DFT results

Lu12Ta3WO28 (lutetium tantalum tungsten oxide) (#1) by r²SCAN (remark: the magnetic order is undecided) → site magnetic moment (max.) 0.38 Bohr magnetons, Js 0.02 T, energy of the lowest non-ferromagnetic order relative to the ferromagnetic state 0.0 meV per magnetic atom
GdFe2Ge2 (gadolinium iron germanide) (#139), neutral Va_Fe center, Fe-rich regime by r²SCAN → defect formation energy 1.02 eV
Mg-Pd-Al compound MgPdAl (#74) by r²SCAN → total magnetic moment per atom 0.00 μ_B/atom
Hg4MnIn2Te8 (mercury manganese indium telluride) (#119), face: (0 0 1) by r²SCAN+rVV10 → E_surf of the energetically most favourable (001) termination 0.39 J m⁻²
Zr8N7 (zirconium nitride) (#12) by r²SCAN → crystal elongation from the Wulff construction 1, flatness of the Wulff construction 1.01, Wulff area fraction of the main facet family 63 %, weighted surface energy of the Wulff shape 1.65 J m⁻², E_f of a 5 nm nanoparticle -1.643 eV/atom, sphericity (Wulff construction) 0.82
Y-Ru compound Y2Ru (#62), spin polarisation off by r²SCAN → mean atomic volume 24.1 Å³ per atom
La3ScO6 (lanthanum scandium oxide) (#14) by r²SCAN → total magnetic moment per atom 0.00 μ_B/atom
Zr5BN4 (#12) by r²SCAN → formation energy -1.71 eV/atom
(111) pyrochlore Gd2Mo2O7 surface by r²SCAN → Ead (intact H2, r2SCAN) -0.20 eV
LaCr2B6 (lanthanum chromium boride) (#71) by r²SCAN → crystallographic density Dx 5.85 g/cm³, formation energy with respect to competing phases 28 meV/atom, cohesive energy 5.85 eV/atom, Fermi-level density of states 0.32 per eV per atom
Zr-Ti-Ir compound ZrTiIr (#62) by r²SCAN → crystal elongation from the Wulff construction 1.01, flatness of the Wulff construction 1.03, Wulff area fraction of the main facet family 31 %, weighted surface energy of the Wulff shape 2.092 J m⁻², E_f of a 5 nm nanoparticle -0.514 eV/atom, sphericity (Wulff construction) 0.96
B2 RhGa by r²SCAN → crystal elongation from the Wulff construction 1, flatness of the Wulff construction 1, weighted surface energy of the Wulff shape 1.308 J m⁻², E_f of a 5 nm nanoparticle -0.584 eV/atom, sphericity (Wulff construction) 0.92
Sr3WO6 (strontium tungsten oxide) (#14) by r²SCANh → calculated bandgap energy 4.37 eV
Pb6GeO8 (#186) by DD-RSH-CAM with spin-orbit coupling → calculated bandgap energy 4.07 eV
Pd3Te4 (palladium telluride) (#166) by RPBE (remark: on (0001)) → E_pzc from RPBE -0.13 V, RPBE electric double-layer capacitance 15.1 μF/cm²
Y6UO12 (yttrium uranium oxide) (#148) by r²SCAN → crystallographic density Dx 5.98 g/cm³, formation energy with respect to competing phases -24 meV/atom, cohesive energy 7.22 eV/atom